Simulation summary

compound  symmetry  case  functional  sphere-integrated magnetisation of the outermost copper atoms [Bohr magnetons]
(100) NaCu(SO4)F surface  #15  O termination above O and NaCuSF  r2SCAN  0.71